First-principles data

ωB97X-D3(BJ) run on gaseous BMe2(tBu), name: (tert-butyl)dimethylborane finished: zero-point vibrational energy (ZPVE) = 5.434 eV
r2SCAN on r2SCAN+rVV10 geometries run on fluorinated (-111) facet of m-HfO2 (θ_F = 18.3 nm⁻²), O atom (bonded to C and Si, and to Hf of the surface; one of 2 alike) of intact adsorbed Si(OEt)4, coverage = 0.76/nm2 (remark: the surface is metastable, as it has a lower form; a bond of the surface opens) finished: ground-state Bader charge of O = -1.37 e, q_Bader(O) with the core hole (hole charge included) = -0.80 e, adsorbate's uptake of Bader electrons in response to core ionisation (overstates the charge transfer) = 0.11, range of initial-state O 1s core-level shifts among like atoms (max − min) = 0.11 eV